Calculated properties

Within PBEsol + Boltzmann transport with a constant mean free path, lithium calcium tantalum oxide (Li₂Ca₂Ta₃O₁₀) in I4/mmm, No. 139 (r2SCAN-optimized geometry) (remark: the same calculation in r2SCAN missed its lab check; so anisotropic that a polycrystal's value can lie far from the mean; numerically unsure, as it hardly conducts in one direction) is found to have an apparent carrier concentration from the magnitude of the mean Hall coefficient at 295 K of 0.255 ×10²² cm⁻³. Within r²SCAN + Boltzmann transport with a constant mean free path, barium ruthenium phosphide (BaRu₂P₂) in I4/mmm, No. 139 (r2SCAN-optimized geometry) (remark: this method missed its lab check) is found to have an apparent carrier concentration from the magnitude of the mean Hall coefficient at 295 K of 2.81 ×10²² cm⁻³ and a Hall mobility μH at 295 K per nanometer of mean free path of 0.944 cm²/(V s). Nb3Al2C in P4132 (r2SCAN structure) was studied in r²SCAN+SOC + Boltzmann transport with a constant mean free path (remark: the same calculation in r2SCAN missed its lab check), where its apparent carrier concentration from the magnitude of the mean Hall coefficient at 295 K equals 0.469 ×10²² cm⁻³ and its Hall mobility μH at 295 K per nanometer of mean free path equals 3.72 cm²/(V s). indium niobium sulfide (InNbS₂) in P6̄m2, No. 187 (r2SCAN-optimized geometry) was studied in r²SCAN+SOC + Boltzmann transport with a constant mean free path (remark: the same calculation in r2SCAN missed its lab check), where its apparent carrier concentration from the magnitude of the mean Hall coefficient at 295 K equals 3.69 ×10²² cm⁻³ and its Hall mobility μH at 295 K per nanometer of mean free path equals 0.655 cm²/(V s). CsCl-type ScPd (r2SCAN-optimized geometry) was studied in PBEsol + Boltzmann transport with a constant mean free path (remark: the same calculation in r2SCAN missed its lab check), where its apparent carrier concentration from the magnitude of the mean Hall coefficient at 295 K equals 10.3 ×10²² cm⁻³ and its Hall mobility μH at 295 K per nanometer of mean free path equals 0.776 cm²/(V s). Within HSE06 + Boltzmann transport with a constant mean free path, the Zr-Ni-Al compound ZrNiAl in P6̄2m, No. 189 (r2SCAN-optimized geometry) (remark: the same calculation in r2SCAN missed its lab check; so anisotropic that a polycrystal's value can lie far from the mean) is found to have an apparent carrier concentration from the magnitude of the mean Hall coefficient at 295 K of 0.295 ×10²² cm⁻³. β-zirconium monosilicide (crystal structure from r2SCAN, cell edges c, a, b in order of increasing length) was studied in HSE06 + Boltzmann transport with a constant mean free path (remark: the same calculation in r2SCAN missed its lab check), where its apparent carrier concentration from the magnitude of the mean Hall coefficient at 295 K equals 0.580 ×10²² cm⁻³ and its Hall mobility μH at 295 K per nanometer of mean free path equals 4.51 cm²/(V s). Within LAK + Boltzmann transport with a constant mean free path, yttrium platinum silicide (YPtSi) in Pnma, No. 62 (r2SCAN-optimized geometry with lattice parameters b < a < c) (remark: the same calculation in r2SCAN missed its lab check; so anisotropic that a polycrystal's value can lie far from the mean) is found to have an apparent carrier concentration from the magnitude of the mean Hall coefficient at 295 K of 3.00 ×10²² cm⁻³ and a Hall mobility μH at 295 K per nanometer of mean free path of 1.25 cm²/(V s). Within r²SCAN + Boltzmann transport with a constant mean free path, scandium gallium carbide (Sc₃GaC) in Pm3̄m, No. 221 (r2SCAN-optimized geometry) (remark: this method missed its lab check; its Fermi surface is small, so slight doping could change this greatly) is found to have an apparent carrier concentration from the magnitude of the mean Hall coefficient at 295 K of 0.0400 ×10²² cm⁻³ and a Hall mobility μH at 295 K per nanometer of mean free path of 6.22 cm²/(V s). Within PBEsol + Boltzmann transport with a constant mean free path, strontium palladium arsenide (SrPd₂As₂) in I4/mmm, No. 139 (r2SCAN-optimized geometry) (remark: the same calculation in r2SCAN missed its lab check) is found to have an apparent carrier concentration from the magnitude of the mean Hall coefficient at 295 K of 18.4 ×10²² cm⁻³ and a Hall mobility μH at 295 K per nanometer of mean free path of 0.230 cm²/(V s). Within r²SCAN+SOC + Boltzmann transport with a constant mean free path, half-Heusler MgPtSb (r2SCAN-optimized geometry) (remark: the same calculation in r2SCAN missed its lab check) is found to have an apparent carrier concentration from the magnitude of the mean Hall coefficient at 295 K of 2.35 ×10²² cm⁻³ and a Hall mobility μH at 295 K per nanometer of mean free path of 2.13 cm²/(V s). the Cu-Sn compound Cu₃Sn in P6₃/mmc, No. 194 (r2SCAN-optimized geometry) was studied in r²SCAN+SOC + Boltzmann transport with a constant mean free path (remark: the same calculation in r2SCAN missed its lab check), where its apparent carrier concentration from the magnitude of the mean Hall coefficient at 295 K equals 3.85 ×10²² cm⁻³ and its Hall mobility μH at 295 K per nanometer of mean free path equals 1.63 cm²/(V s). the Y-Ni-Ga compound YNi₃Ga₂ in P6/mmm, No. 191 (r2SCAN-optimized geometry) was studied in LAK + Boltzmann transport with a constant mean free path (remark: the same calculation in r2SCAN missed its lab check; the mean Hall coefficient's sign depends on the scattering that is assumed; so anisotropic that a polycrystal's value can lie far from the mean), where its apparent carrier concentration from the magnitude of the mean Hall coefficient at 295 K equals 1.70 ×10²² cm⁻³ and its Hall mobility μH at 295 K per nanometer of mean free path equals 2.42 cm²/(V s). Within HSE06 + Boltzmann transport with a constant mean free path, rock-salt HfN in Fm-3m (r2SCAN structure) (remark: the same calculation in r2SCAN missed its lab check) is found to have an apparent carrier concentration from the magnitude of the mean Hall coefficient at 295 K of 5.29 ×10²² cm⁻³ and a Hall mobility μH at 295 K per nanometer of mean free path of 1.78 cm²/(V s). Within PBEsol + Boltzmann transport with a constant mean free path, rhodium silicide (Rh₅Si₃) in Pbam, No. 55 (crystal structure from r2SCAN, cell edges c, a, b in order of increasing length) (remark: the same calculation in r2SCAN missed its lab check) is found to have an apparent carrier concentration from the magnitude of the mean Hall coefficient at 295 K of 3.66 ×10²² cm⁻³ and a Hall mobility μH at 295 K per nanometer of mean free path of 0.903 cm²/(V s). the Cs-Hg compound Cs₅Hg₁₉ in I4/m, No. 87 (r2SCAN-optimized geometry) was studied in PBEsol + Boltzmann transport with a constant mean free path (remark: the same calculation in r2SCAN missed its lab check), where its apparent carrier concentration from the magnitude of the mean Hall coefficient at 295 K equals 0.233 ×10²² cm⁻³ and its Hall mobility μH at 295 K per nanometer of mean free path equals 6.00 cm²/(V s). ε-titanium dihydride in I4/mmm, No. 139 (r2SCAN-optimized geometry) was studied in r²SCAN + Boltzmann transport with a constant mean free path (remark: this method missed its lab check; the bands' parts of the mean Hall coefficient nearly cancel, so unequal scattering could change even its sign), where its apparent carrier concentration from the magnitude of the mean Hall coefficient at 295 K equals 2.29 ×10²² cm⁻³ and its Hall mobility μH at 295 K per nanometer of mean free path equals 1.77 cm²/(V s). TaRuTe4 in Pmn21 (r2SCAN structure, axes a < b < c) was studied in r²SCAN + Boltzmann transport with a constant mean free path (remark: this method missed its lab check; without dispersion, so weakly bound layers or chains may lie too far apart; so anisotropic that a polycrystal's value can lie far from the mean), where its apparent carrier concentration from the magnitude of the mean Hall coefficient at 295 K equals 0.342 ×10²² cm⁻³ and its Hall mobility μH at 295 K per nanometer of mean free path equals 3.66 cm²/(V s). Within r²SCAN+SOC + Boltzmann transport with a constant mean free path, zirconium palladium phosphide (Zr₅Pd₉P₇) in Amm2, No. 38 (DFT-r2SCAN optimised structure, a0 < c0 < b0) (remark: the same calculation in r2SCAN missed its lab check) is found to have an apparent carrier concentration from the magnitude of the mean Hall coefficient at 295 K of 0.442 ×10²² cm⁻³ and a Hall mobility μH at 295 K per nanometer of mean free path of 2.49 cm²/(V s). W2N in I41/amd (r2SCAN structure) was studied in PBEsol + Boltzmann transport with a constant mean free path (remark: the same calculation in r2SCAN missed its lab check; the lattice has imaginary phonons at 295 K in one or more functionals), where its apparent carrier concentration from the magnitude of the mean Hall coefficient at 295 K equals 3.17 ×10²² cm⁻³ and its Hall mobility μH at 295 K per nanometer of mean free path equals 2.31 cm²/(V s). Within LAK + Boltzmann transport with a constant mean free path, CsHg2 in Imma (r2SCAN structure, axes a < b < c) (remark: the same calculation in r2SCAN missed its lab check) is found to have an apparent carrier concentration from the magnitude of the mean Hall coefficient at 295 K of 2.67 ×10²² cm⁻³ and a Hall mobility μH at 295 K per nanometer of mean free path of 0.835 cm²/(V s). rock-salt lutetium monosulfide (r2SCAN-optimized geometry) was studied in r²SCAN + Boltzmann transport with a constant mean free path (remark: this method missed its lab check), where its apparent carrier concentration from the magnitude of the mean Hall coefficient at 295 K equals 3.29 ×10²² cm⁻³ and its Hall mobility μH at 295 K per nanometer of mean free path equals 2.03 cm²/(V s). Within LAK + Boltzmann transport with a constant mean free path, SrAu2Si2 in I4/mmm (r2SCAN structure) (remark: the same calculation in r2SCAN missed its lab check) is found to have an apparent carrier concentration from the magnitude of the mean Hall coefficient at 295 K of 34.3 ×10²² cm⁻³ and a Hall mobility μH at 295 K per nanometer of mean free path of 0.126 cm²/(V s). Within r²SCAN + Boltzmann transport with a constant mean free path, Mo2C in Pbcn (r2SCAN structure, axes a < c < b) (remark: this method missed its lab check; the bands' parts of the mean Hall coefficient nearly cancel, so unequal scattering could change even its sign) is found to have an apparent carrier concentration from the magnitude of the mean Hall coefficient at 295 K of 5.79 ×10²² cm⁻³ and a Hall mobility μH at 295 K per nanometer of mean free path of 1.02 cm²/(V s). Within HSE06 + Boltzmann transport with a constant mean free path, the W-Ni compound WNi₄ in I4/m, No. 87 (r2SCAN-optimized geometry) (remark: the same calculation in r2SCAN missed its lab check) is found to have an apparent carrier concentration from the magnitude of the mean Hall coefficient at 295 K of 9.70 ×10²² cm⁻³ and a Hall mobility μH at 295 K per nanometer of mean free path of 0.541 cm²/(V s). Within LAK + Boltzmann transport with a constant mean free path, nickel antimonide (Ni₃Sb) in Pmmn, No. 59 (DFT-r2SCAN optimised structure, a0 < c0 < b0) (remark: the same calculation in r2SCAN missed its lab check) is found to have an apparent carrier concentration from the magnitude of the mean Hall coefficient at 295 K of 32.8 ×10²² cm⁻³ and a Hall mobility μH at 295 K per nanometer of mean free path of 0.222 cm²/(V s). Within PBEsol + Boltzmann transport with a constant mean free path, La₄B₄Cl₅ in C2/m, No. 12 (structure optimized with r2SCAN, axes chosen so that a > c > b) (remark: the same calculation in r2SCAN missed its lab check; may not be converged; so anisotropic that a polycrystal's value can lie far from the mean; numerically unsure, as it hardly conducts in one direction) is found to have an apparent carrier concentration from the magnitude of the mean Hall coefficient at 295 K of 0.0397 ×10²² cm⁻³. magnesium iridium silicide (MgIr₃Si₇) in R3̄c, No. 167 (r2SCAN-optimized geometry) was studied in r²SCAN + Boltzmann transport with a constant mean free path (remark: this method missed its lab check), where its apparent carrier concentration from the magnitude of the mean Hall coefficient at 295 K equals 0.837 ×10²² cm⁻³ and its Hall mobility μH at 295 K per nanometer of mean free path equals 2.76 cm²/(V s). Within PBEsol + Boltzmann transport with a constant mean free path, niobium aluminum carbide (Nb₄AlC₃) in P6₃/mmc, No. 194 (r2SCAN-optimized geometry) (remark: the same calculation in r2SCAN missed its lab check; so anisotropic that a polycrystal's value can lie far from the mean) is found to have an apparent carrier concentration from the magnitude of the mean Hall coefficient at 295 K of 0.624 ×10²² cm⁻³ and a Hall mobility μH at 295 K per nanometer of mean free path of 4.42 cm²/(V s). Within HSE06 + Boltzmann transport with a constant mean free path, 211 MAX phase vanadium aluminum carbide (r2SCAN-optimized geometry) (remark: the same calculation in r2SCAN missed its lab check; so anisotropic that a polycrystal's value can lie far from the mean) is found to have an apparent carrier concentration from the magnitude of the mean Hall coefficient at 295 K of 5.12 ×10²² cm⁻³ and a Hall mobility μH at 295 K per nanometer of mean free path of 1.06 cm²/(V s). Within PBEsol + Boltzmann transport with a constant mean free path, palladium zinc phosphide (Pd₅ZnP) in P4/mmm, No. 123 (r2SCAN-optimized geometry) (remark: the same calculation in r2SCAN missed its lab check) is found to have an apparent carrier concentration from the magnitude of the mean Hall coefficient at 295 K of 2.03 ×10²² cm⁻³ and a Hall mobility μH at 295 K per nanometer of mean free path of 2.09 cm²/(V s). yttrium nickel carbide (YNiC₂) in Amm2, No. 38 (crystal structure from r²SCAN, cell edges a, b, c in order of increasing length) was studied in r²SCAN + Boltzmann transport with a constant mean free path (remark: this method missed its lab check; the lattice has imaginary phonons at 295 K in one or more functionals; so anisotropic that a polycrystal's value can lie far from the mean), where its apparent carrier concentration from the magnitude of the mean Hall coefficient at 295 K equals 1.26 ×10²² cm⁻³ and its Hall mobility μH at 295 K per nanometer of mean free path equals 2.36 cm²/(V s).